Simulation summary

Crystal & Symmetry & System & Theory & Result & expt. \\
\hline
Ru3Mn3AsP2 & P-6 & - & PET-OMat-S (machine-learned potential) & bulk modulus B 172 GPa & - \\
SnHfSi2O8 & Immm & - & HSE06@PBE & theoretical Eg 4.5 eV & - \\
Fe2CaS4 & I41/amd & - & PBE & total magnetic moment per atom 0.0 μ_B/atom & - \\
2H-zinc selenide & - & biaxially strained by +3% in the (0001) plane & GW (G0W0 from PBE) & theoretical Eg 2.2 eV & unstrained ZnSe (wurtzite, P63mc): band gap = 2.8 eV (0 K, direct) \\
Mn11KO17 & R3m & - & PBE+U & total magnetic moment per atom 1.5 μ_B/atom & - \\
RbSbF6 (rubidium hexafluoroantimonate) & R-3 & - & HSE06@PBE & theoretical lowest direct band-gap energy E_dir 7.775 eV & - \\
ordered Ta0.5Nb0.5C & Cm & - & PET-MAD-S 1.6 (machine-learned potential) & Hill shear modulus 131.3 GPa; Young's modulus E in the Hill approximation 331.7 GPa & - \\
Mg3SeTe2 & P3m1 & biaxially strained by +1% in the (0001) plane, cell otherwise fixed & PBEsol & ε(0) 8 & - \\